## tetragonal Ag1 Al1 Cd2 Se4 [I4̄2m, #121]
r²SCAN+rVV10 results
rms displacement along one axis at 0 K (Ag): 0.056 Å
rms displacement along one axis at 0 K (Cd): 0.048 Å
rms displacement along one axis at 0 K (Al): 0.053 Å
rms displacement along one axis at 0 K (Se): 0.046 Å

## GdInO3 [P63cm]
PBEsol results
elastic constant (C11): 216 GPa
elastic constant (C12): 113 GPa
elastic constant (C13): 113 GPa
elastic constant (C33): 252 GPa
elastic constant (C44): 63.5 GPa

## orthorhombic O7 Se1 Te2 [Pmn2₁, #31]
r²SCAN and r²SCAN+rVV10 results
remark: signs depend on the cell's orientation
Pockels coefficient (r33): 6.20 pm/V
Pockels coefficient (r51): 4.99 pm/V
Pockels coefficient (r23): -1.85 pm/V
Pockels coefficient (r13): 1.22 pm/V
Pockels coefficient (r42): -1.11 pm/V

## CuZnCr4Se8 [F-43m], at 600 K
r2SCAN results
median free path (heat carriers): 39 nm
median speed (heat carriers): 2.3 km/s
median lifetime (heat carriers): 16 ps

## rhombohedral Nb2 O11 P2 Sr1 [R3̄m, #166], electrons in the conduction band
HSE06 with spin–orbit coupling results
highest power factor over relaxation time (300 K): 29 ×10¹⁰ W/(m K² s)
highest power factor over relaxation time (600 K): 62 ×10¹⁰ W/(m K² s)
highest power factor over relaxation time (900 K): 86 ×10¹⁰ W/(m K² s)

## monoclinic C4 Ir1 Sc3 [C2/m, #12]
r2SCAN results
energy of formation: -0.6 eV/atom

## cubic double perovskite lead magnesium tungstate, holes in the valence band
HSE06 with spin–orbit coupling results
Seebeck coefficient at 600 K (doping 1e+18 per cm³): 596 μV/K
Seebeck coefficient at 600 K (doping 1e+19 per cm³): 399 μV/K
Seebeck coefficient at 600 K (doping 1e+20 per cm³): 209 μV/K
Seebeck coefficient at 600 K (doping 1e+21 per cm³): 64 μV/K

## orthorhombic tin telluride [Pnma, #62]
r²SCAN+rVV10 results
mean on site force constant (Sn): 59 N/m
mean on site force constant (Te): 73 N/m

## orthorhombic arsenic pentoxide [P2₁2₁2₁, #19], electrons in the conduction band
r²SCAN with spin–orbit coupling results
Seebeck coefficient at 300 K (doping 1e+18 per cm³): -379 μV/K
Seebeck coefficient at 300 K (doping 1e+19 per cm³): -191 μV/K
Seebeck coefficient at 300 K (doping 1e+20 per cm³): -58 μV/K

## orthorhombic nickel monophosphide [Cmc2₁, #36]
r2SCAN results
computed band gap: 0.0 eV

## orthorhombic Ru1 Si1 Ti1 [Pnma, #62], holes in the valence band
r²SCAN with spin–orbit coupling results
remark: The undoped crystal's own electrons and holes change the coefficient by 10 μV/K or more up to 10²¹ per cm³ at 300 K, up to 10²¹ at 600 K and up to 10²¹ at 900 K, and the second set's often at heavier doping and lower temperature too. Those values, of which some even have their sign reversed, hang on the overlap, and on giving electrons and holes the same relaxation time. HSE06 gives these bands no gap
Seebeck coefficient at 300 K (doping 1e+18 per cm³): -24 μV/K
Seebeck coefficient at 300 K (doping 1e+19 per cm³): -24 μV/K
Seebeck coefficient at 300 K (doping 1e+20 per cm³): -23 μV/K
Seebeck coefficient at 300 K (doping 1e+21 per cm³): 9 μV/K

## rhombohedral Cd4 S3 Se1 [R3m, #160]
r²SCAN+rVV10 and r²SCAN results
remark: signs depend on the cell's orientation
piezoelectric strain coefficient (d15): -7.5 pC/N
piezoelectric strain coefficient (d22): 5.2 pC/N
piezoelectric strain coefficient (d31): -3.7 pC/N
piezoelectric strain coefficient (d33): 7.5 pC/N